Ni3GaB (space group P63/mmc) by DFT (r2SCAN) => bulk modulus 203 GPa
La3Pd3Zn8 (space group Immm) by DFT (r2SCAN) => bulk modulus 81 GPa